1. amorphous mixed oxide of indium, gallium and zinc in the atomic proportions 2:3:1, O atom (bonded to 2 In and 2 Ga; 3.03 Å from the defect) at interstitial H (charge -1; as a hydroxyl; nearest metals Ga at 2.3 Å, Ga at 2.3 Å, Ga at 2.7 Å, In at 2.8 Å and In at 2.9 Å): LAK on r2SCAN geometries (remark: such values missed their lab check; a learned potential made the glass; metals trap two of the electrons, and in HSE06 such forms are almost never as stable as charge +1) oxygen-17 quadrupolar coupling C_Q -1.76 MHz
2. 4H-SiC (P63mc) with Zn on 2.78% of the C sites (1.3×10²¹ cm⁻³), periodic array of neutral dopants, site beside 4 Si (hexagonal), at the undoped r2SCAN lattice, site symmetry 3m, no spin-orbit coupling: LAK on r2SCAN geometries (remark: not checked against measurements; another form is close in energy, and other methods may prefer it) calculated average majority-spin Zn p-level energy in the gap above the valence-band edge 1.27 eV, calculated E_min − E_VBM of the majority-spin Zn p in-gap band 0.64 eV, calculated E_top of the majority-spin Zn p gap level − E_VBM 1.81 eV, electron occupancy of the spin-up (majority) Zn p level in the gap 99 %, share on Zn of the majority-spin Zn p level in the gap 29 %